DFT results

Compound, System, Theory, Remark, Average length of the stretching bonds [Å]
"hydroxylated α-cristobalite SiO₂(101) (single silanols, 4.9 OH/nm²)", "band of the O-H stretch of weakly hydrogen-bonded OH bonded to Ru and Si (one mode per cell) at the reacting site after the step O-H* + Ru(EtCp)(dmpd) → O-Ru(dmpd)* + EtCpH (dmpd = 2,4-dimethylpentadienyl), lateral cell size 1.6 nm²", DFT-PBEsol, the product may have lower forms, 0.986